Q: What does r²SCAN give for orthorhombic BaCeSn2S6 (Pmc21)?
A: The electrons per atom (filled shells, Ba 5p) is 6.0, the band centre from the Fermi level (filled shells, Ba 5p) is -13.34 eV, the electrons per atom (filled shells, Ce 5d) is 1.8, the electrons per atom (filled shells, Ce 4f) is 1.2, the band centre from the Fermi level (filled shells, Ce 4f) is -0.45 eV and the electrons per atom (filled shells, Sn 5s) is 1.4.

Q: What does r²SCAN give for orthorhombic Rb5(HF2)F4·2H2O (Pccn)?
A: The electrons per atom (filled shells, F 2p) is 5.8 and the band centre from the valence band top (filled shells, F 2p) is -1.05 eV.

Task: estimate the r²SCAN result for tetragonal UCoAs2 (P4/nmm).
Answer: electrons per atom (filled shells, U 6d) 2.9, electrons per atom (filled shells, U 5f) 2.9, band centre from the Fermi level (filled shells, U 5f) -1.02 eV, electrons per atom (filled shells, Co 3d) 7.8, band centre from the Fermi level (filled shells, Co 3d) -2.25 eV and electrons per atom (filled shells, As 4s) 1.5

Q: What does r2SCAN+U give for monoclinic Ag2CuRhO4 (P2/m)?
A: The electrons per atom (filled shells, O 2p) is 5.0 and the band centre from the Fermi level (filled shells, O 2p) is -4.21 eV.

Q: What does r²SCAN give for monoclinic SrLa2RhO6 (P21/c)?
A: The electrons per atom (filled shells, O 2p) is 4.9 and the band centre from the valence band top (filled shells, O 2p) is -2.97 eV.

Task: estimate the r²SCAN result for hexagonal Hf3Ti2In3 (P63/mcm).
Answer: electrons per atom (filled shells, In 5p) 2.6 and band centre from the Fermi level (filled shells, In 5p) -2.24 eV

Task: estimate the r²SCAN result for tetragonal Ni12Pt3Cu (P4/mmm).
Answer: electrons per atom (filled shells, Ni 3d) 8.8, band centre from the Fermi level (filled shells, Ni 3d) -2.16 eV, electrons per atom (filled shells, Pt 5d) 9.0, band centre from the Fermi level (filled shells, Pt 5d) -4.05 eV, electrons per atom (filled shells, Cu 3d) 9.7 and band centre from the Fermi level (filled shells, Cu 3d) -2.99 eV

Q: What does r²SCAN give for tetragonal Nb8V (I4/mmm)?
A: The electrons per atom (filled shells, Nb 4d) is 4.3, the band centre from the Fermi level (filled shells, Nb 4d) is -1.69 eV, the electrons per atom (filled shells, V 3d) is 3.8 and the band centre from the Fermi level (filled shells, V 3d) is -1.44 eV.

Task: estimate the r2SCAN+rVV10 result for orthorhombic La4FeSb2Se10 (Pbcm).
Answer: electrons per atom (filled shells, La 5d) 1.8, electrons per atom (filled shells, La 4f) 0.2, band centre from the valence band top (filled shells, La 4f) -2.21 eV, electrons per atom (filled shells, Fe 3d) 6.4, band centre from the valence band top (filled shells, Fe 3d) -3.45 eV and electrons per atom (filled shells, Sb 5s) 1.8

Task: estimate the r2SCAN+rVV10 result for orthorhombic RaPb2Se3 (Immm).
Answer: electrons per atom (filled shells, Pb 6s) 2.0, band centre from the valence band top (filled shells, Pb 6s) -7.12 eV, electrons per atom (filled shells, Pb 6p) 1.6, electrons per atom (filled shells, Se 4p) 4.9 and band centre from the valence band top (filled shells, Se 4p) -1.61 eV

Task: estimate the r²SCAN result for tetragonal Ti2ZnIn (P4/mmm).
Answer: electrons per atom (filled shells, Ti 3d) 3.0, band centre from the Fermi level (filled shells, Ti 3d) -1.58 eV, electrons per atom (filled shells, Zn 3d) 9.9, band centre from the Fermi level (filled shells, Zn 3d) -7.32 eV, electrons per atom (filled shells, In 5s) 1.3 and band centre from the Fermi level (filled shells, In 5s) -6.39 eV

Q: What does r2SCAN+rVV10 give for BaAgBiCl6 (P-31c)?
A: The electrons per atom (filled shells, Ag 4d) is 9.9, the band centre from the valence band top (filled shells, Ag 4d) is -1.62 eV, the electrons per atom (filled shells, Ba 5p) is 6.0, the band centre from the valence band top (filled shells, Ba 5p) is -11.68 eV, the electrons per atom (filled shells, Bi 6s) is 2.0 and the band centre from the valence band top (filled shells, Bi 6s) is -9.49 eV.

Task: estimate the r²SCAN result for ZrFe4Ni (F-43m).
Answer: electrons per atom (filled shells, Zr 4d) 3.3, band centre from the Fermi level (filled shells, Zr 4d) -2.46 eV, electrons per atom (filled shells, Fe 3d) 6.8, band centre from the Fermi level (filled shells, Fe 3d) -2.46 eV, electrons per atom (filled shells, Ni 3d) 8.8 and band centre from the Fermi level (filled shells, Ni 3d) -2.01 eV

Task: estimate the r2SCAN+rVV10 result for triclinic C11H15N5S (P-1).
Answer: electrons per atom (filled shells, S 3p) 4.0 and band centre from the valence band top (filled shells, S 3p) -2.05 eV

Task: estimate the r²SCAN result for tetragonal CaPt5As (P4/mmm).
Answer: electrons per atom (filled shells, Pt 5d) 9.1, band centre from the Fermi level (filled shells, Pt 5d) -2.96 eV, electrons per atom (filled shells, As 4s) 1.6, band centre from the Fermi level (filled shells, As 4s) -12.62 eV, electrons per atom (filled shells, As 4p) 3.4 and band centre from the Fermi level (filled shells, As 4p) -5.63 eV

Q: What does r²SCAN give for cubic NiGaCr4Se8 (F-43m)?
A: The electrons per atom (filled shells, Ni 3d) is 8.7, the band centre from the valence band top (filled shells, Ni 3d) is -1.62 eV, the electrons per atom (filled shells, Ga 4s) is 1.1, the band centre from the valence band top (filled shells, Ga 4s) is -8.11 eV, the electrons per atom (filled shells, Ga 4p) is 1.7 and the electrons per atom (filled shells, Cr 3d) is 4.7.

Task: estimate the r²SCAN result for tetragonal Rh5Ga4Al (P4/mmm).
Answer: electrons per atom (filled shells, Rh 4d) 8.4, band centre from the Fermi level (filled shells, Rh 4d) -3.36 eV, electrons per atom (filled shells, Ga 4s) 1.0, band centre from the Fermi level (filled shells, Ga 4s) -8.37 eV, electrons per atom (filled shells, Ga 4p) 2.0 and band centre from the Fermi level (filled shells, Ga 4p) -5.01 eV

Task: estimate the r2SCAN+rVV10 result for monoclinic C2H7NO2S (P21/c).
Answer: electrons per atom (filled shells, C 2p) 3.3, band centre from the valence band top (filled shells, C 2p) -4.35 eV, electrons per atom (filled shells, H 1s) 0.7, band centre from the valence band top (filled shells, H 1s) -5.23 eV, electrons per atom (filled shells, O 2p) 4.8 and band centre from the valence band top (filled shells, O 2p) -2.68 eV

Q: What does r²SCAN give for monoclinic SrLaTcN4 (P21/m)?
A: The electrons per atom (filled shells, N 2p) is 4.0 and the band centre from the valence band top (filled shells, N 2p) is -1.88 eV.

Task: estimate the r²SCAN result for tetragonal Y2Cu3AlGe4 (P-4m2).
Answer: electrons per atom (filled shells, Ge 4s) 1.4, band centre from the Fermi level (filled shells, Ge 4s) -9.40 eV, electrons per atom (filled shells, Ge 4p) 3.2 and band centre from the Fermi level (filled shells, Ge 4p) -3.90 eV

Q: What does r²SCAN give for tetragonal LaPtGe (I41md)?
A: The electrons per atom (filled shells, La 5d) is 1.9, the band centre from the Fermi level (filled shells, La 5d) is -2.62 eV, the electrons per atom (filled shells, La 4f) is 0.2, the band centre from the Fermi level (filled shells, La 4f) is -1.86 eV, the electrons per atom (filled shells, Pt 5d) is 9.0 and the band centre from the Fermi level (filled shells, Pt 5d) is -3.55 eV.

Task: estimate the r2SCAN+rVV10 result for orthorhombic CsCuZrTe2S (Cmcm).
Answer: electrons per atom (filled shells, Cs 5p) 6.0, band centre from the valence band top (filled shells, Cs 5p) -9.20 eV, electrons per atom (filled shells, Cu 3d) 9.7, band centre from the valence band top (filled shells, Cu 3d) -2.67 eV, electrons per atom (filled shells, Zr 4d) 2.8 and band centre from the valence band top (filled shells, Zr 4d) -3.29 eV

Q: What does r²SCAN give for cubic Er3Os4Ge13 (Pm-3n)?
A: The electrons per atom (filled shells, Er 5d) is 2.1, the band centre from the Fermi level (filled shells, Er 5d) is -3.24 eV, the electrons per atom (filled shells, Os 5d) is 7.2, the band centre from the Fermi level (filled shells, Os 5d) is -2.84 eV, the electrons per atom (filled shells, Ge 4s) is 1.4 and the band centre from the Fermi level (filled shells, Ge 4s) is -8.55 eV.

Q: What does r²SCAN give for CaPdF5 (C2/c)?
A: The electrons per atom (filled shells, Pd 4d) is 7.9, the band centre from the valence band top (filled shells, Pd 4d) is -3.13 eV, the electrons per atom (filled shells, F 2p) is 5.7 and the band centre from the valence band top (filled shells, F 2p) is -4.07 eV.

Q: What does r²SCAN give for monoclinic LaBeTiN3 (P21/m)?
A: The electrons per atom (filled shells, N 2p) is 4.1 and the band centre from the valence band top (filled shells, N 2p) is -2.59 eV.

Task: estimate the r2SCAN+rVV10 result for hexagonal LiClO4·3H2O (P63mc).
Answer: electrons per atom (filled shells, H 1s) 0.4, band centre from the valence band top (filled shells, H 1s) -6.18 eV, electrons per atom (filled shells, Cl 3p) 1.4, band centre from the valence band top (filled shells, Cl 3p) -7.18 eV, electrons per atom (filled shells, O 2p) 4.9 and band centre from the valence band top (filled shells, O 2p) -2.78 eV

Q: What does r²SCAN give for rhombohedral Ti3Rh4Zn (R-3m)?
A: The electrons per atom (filled shells, Ti 3d) is 2.8, the band centre from the Fermi level (filled shells, Ti 3d) is -3.11 eV, the electrons per atom (filled shells, Rh 4d) is 8.4, the band centre from the Fermi level (filled shells, Rh 4d) is -3.56 eV, the electrons per atom (filled shells, Zn 3d) is 10 and the band centre from the Fermi level (filled shells, Zn 3d) is -7.59 eV.

Q: What does r²SCAN give for tetragonal Ca2FeAlAsO3 (P4/nmm)?
A: The electrons per atom (filled shells, As 4p) is 4.3, the band centre from the Fermi level (filled shells, As 4p) is -3.63 eV, the electrons per atom (filled shells, O 2p) is 5.3 and the band centre from the Fermi level (filled shells, O 2p) is -4.77 eV.

Task: estimate the r2SCAN+U result for monoclinic NaUO2F2 (P21/c).
Answer: electrons per atom (filled shells, U 6d) 1.5, band centre from the valence band top (filled shells, U 6d) -3.98 eV, electrons per atom (filled shells, U 5f) 2.5, band centre from the valence band top (filled shells, U 5f) -1.57 eV, electrons per atom (filled shells, O 2p) 4.6 and band centre from the valence band top (filled shells, O 2p) -2.57 eV

Q: What does r2SCAN+rVV10 give for orthorhombic Ba2ZnSb2 (Ibam)?
A: The electrons per atom (filled shells, Sb 5p) is 4.8 and the band centre from the valence band top (filled shells, Sb 5p) is -1.61 eV.

Task: estimate the r²SCAN result for Ti2PdC (R3m).
Answer: electrons per atom (filled shells, Ti 3d) 2.8, band centre from the Fermi level (filled shells, Ti 3d) -2.59 eV, electrons per atom (filled shells, Pd 4d) 9.3, band centre from the Fermi level (filled shells, Pd 4d) -3.43 eV, electrons per atom (filled shells, C 2p) 3.3 and band centre from the Fermi level (filled shells, C 2p) -3.69 eV

Task: estimate the r²SCAN result for orthorhombic MgZn2Al (Cmcm).
Answer: electrons per atom (filled shells, Zn 3d) 10, band centre from the Fermi level (filled shells, Zn 3d) -7.74 eV, electrons per atom (filled shells, Al 3p) 3.6 and band centre from the Fermi level (filled shells, Al 3p) -3.23 eV